## Ta3N5 (space group Cmcm, #63), Cd atom occupying a Ta lattice site (Cd_Ta), Wyckoff position 8f, coordinated by 6 N at 2.09 Å on average
DD-RSH-CAM results
remark: this charge state isn't settled
dNN(Cd–N) at q = +3: 2.11 Å
magnitude of the Cd displacement from its lattice site for defect charge +3: 0.16 Å
dNN(Cd–N) at q = +1: 2.07 Å
magnitude of the Cd displacement from its lattice site for defect charge +1: 0.06 Å
dNN(Cd–N) at q = 0: 2.07 Å
magnitude of the Cd displacement from its lattice site for defect charge 0: 0.05 Å